* Be5Si2N6 in C222, orthorhombic: MPB, on r2SCAN with the gap of HSE06 shortest wavelength at which a waveguide's dispersion is anomalous 472 nm
* scheelite-type SrMoO4: MPB, on r2SCAN with the gap of HSE06 shortest wavelength at which a waveguide's dispersion is anomalous 638 nm
* Li2CuBN2 in P42/mnm: MPB, on r2SCAN+rVV10 with the gap of HSE06 shortest wavelength at which a waveguide's dispersion is anomalous 716 nm
* wurtzite MgTe in P63mc: MPB, on r2SCAN+rVV10 with the gap of HSE06 shortest wavelength at which a waveguide's dispersion is anomalous 793 nm
* Hf7Zr8GeO32 in I-42m, tetragonal: MPB, on r2SCAN with the gap of HSE06 shortest wavelength at which a waveguide's dispersion is anomalous 504 nm
* δ-BiB3O6: MPB, on r2SCAN with the gap of HSE06 shortest wavelength at which a waveguide's dispersion is anomalous 582 nm
* 1T-SnS2: MPB, on r2SCAN with the gap of HSE06 shortest wavelength at which a waveguide's dispersion is anomalous 662 nm
* LiZnSi3N5 in P21, monoclinic: MPB, on r2SCAN with the gap of HSE06 shortest wavelength at which a waveguide's dispersion is anomalous 531 nm
* LiYTi2O6 in Pmc21: MPB, on r2SCAN with the gap of HSE06 shortest wavelength at which a waveguide's dispersion is anomalous 625 nm
* BeInAlSiAs4 in I-4, tetragonal: MPB, on r2SCAN+rVV10 with the gap of HSE06 (remark: the shortest wavelength that was tried) shortest wavelength at which a waveguide's dispersion is anomalous 799 nm
* BiBeSiBO6 in Pca21: MPB, on r2SCAN with the gap of HSE06 shortest wavelength at which a waveguide's dispersion is anomalous 663 nm
* Ca2BAsN4 in I-4: MPB, on r2SCAN with the gap of HSE06 shortest wavelength at which a waveguide's dispersion is anomalous 550 nm